{"compound": "bare Mo(110)", "system": "Cl atom (in ClW; bonded to W) of reacted WCl5 (split into ClW (on Mo) and 4 × Cl (on Mo)), coverage 0.89 per nm²", "method": "PBEsol ΔSCF on r2SCAN+rVV10 geometries", "remark": "not checked against measurements; other products may be lower; a charge-transfer final state, so the main line may lie higher", "Cl 2p3/2 core-electron binding energy shift (ΔCEBE) relative to Cl bound to H in an isolated HCl molecule once the adsorbate-free substrate's work function is added [eV]": -4.25}